formula; symmetry; case; method; result
MnVS4; Cmmm, orthorhombic; -; PBEsol; net magnetization 0.29 Bohr magnetons per atom
Y2TaNbO8; C2; +3% uniaxial strain along [010]; MACE-MPA-0 (machine-learned potential); "strain-induced change in total energy 5.458 meV per atom; uniaxial stress σ (positive in tension) 4.437 GPa"
ordered W0.5Mo0.5Te2; P3m1, trigonal; -; LDA; calculated Eg 0.68 eV
β-SnSe; -; +0.8% biaxial strain in the (010) plane; rev-vdW-DF2; "longest Sn–X distance (X = first-shell neighbor) 3.047 Å; εzz (z normal to the (010) plane) -0.184 %"